| compound | symmetry | case | theory | remark | result |
|---|---|---|---|---|---|
| triclinic Ag₂AlGaSTe₃ | P1, triclinic | - | DFT-PBEsol | - | energy of formation -0.33 eV per atom |
| monoclinic ScInTe₃ | Cc, monoclinic | arsenic on the tellurium site (As_Te) (next to 1 In and 2 Sc), 1 in 18 | r2SCAN+rVV10 | - | calculated widest gap near the Fermi level 0.535 eV; calculated gap between filled and empty levels 0.000 eV |
| monoclinic HfGeSiN₄ | Cm, monoclinic | neutral silicon vacancy (V_Si) (4-fold site), 28-atom cell | DFT-r2SCAN | - | calculated widest gap near the Fermi level 1.165 eV; calculated gap between filled and empty levels 0.000 eV |
| trigonal HfZrSe₃Te | P3̄m1, trigonal | - | optB88-vdW | - | density of states within about 0.4 eV of the Fermi level 0.227 states/eV per atom |
| tetragonal Y₃Lu₃Ru₄Ni₂ | I4/mmm, tetragonal | - | vdW-DF2 | doubtful: it includes the strain energy of another functional's geometry | energy of formation -0.50 eV per atom |
| cubic TiCoPdGa | F4̄3m, cubic | - | DFT-r2SCAN | - | density of states within about 0.4 eV of the Fermi level 0.357 states/eV per atom; spin polarisation near the Fermi level 34.58 %; largest spin moment on one atom 1.649 μB |
| WAgCu | - | (100) film, about 11 Å thick, with Ni for the outermost Ag | AM05 | - | calculated band gap 0.00 eV |
| fcc Ir | Fm-3m | Y substituting for Ir, 1 in 27 | DFT-r2SCAN | - | density of states within about 0.4 eV of the Fermi level 0.917 states/eV per atom |
| tetragonal MnFe₂PdNi₂ | P4mm, tetragonal | (110) surface plane, 3.7 Å film | DFT-HSE06 | doubtful: it includes the strain energy of another functional's geometry | surface energy 1.67 J/m² |
| GdB₂ | - | (112̄0)-cut slab, about 8 Å thick, with Hf for the outermost Gd | HISS | - | density of states within about 0.2 eV of the Fermi level 0.380 states/eV per atom; spin polarisation near the Fermi level -7.36 %; largest spin moment on one atom 7.102 μB |
| Ru3Ir2Ni | P3m1 | (11-20) surface, 8.1 Å film | DFT-r2SCAN | - | work function 4.59 eV |
| Ta3Al2C | P4132 | - | BLYP | - | calculated gap between filled and empty levels 0.000 eV |
| cubic double perovskite Sr₂AlNbO₆ | - | lead on the aluminum site (Pb_Al), 1 in 4 | PET-OMat-S+D3(BJ) (machine-learned potential) | - | substitution energy 7.95 eV |
| monoclinic SrAlNbO₅ | C2/c, monoclinic | tantalum on the niobium site (Ta_Nb), 1 in 4 | DD-RSH-CAM | - | calculated widest gap near the Fermi level 6.376 eV; calculated gap between filled and empty levels 6.376 eV |
| rhombohedral Ba₈Sr₆Ir | R3̄, rhombohedral | (0001) surface plane, 14.1 Å film | DFT-HSE06 | - | calculated band gap 0.00 eV |
| AlB2-type MnB₂ | - | arsenic on the manganese site (As_Mn), 1 in 8 | r2SCAN+rVV10 | not the ground state | density of states within about 0.4 eV of the Fermi level 0.354 states/eV per atom; spin polarisation near the Fermi level 43.94 %; net spin moment of the cell 22.64 μB; largest spin moment on one atom 3.480 μB |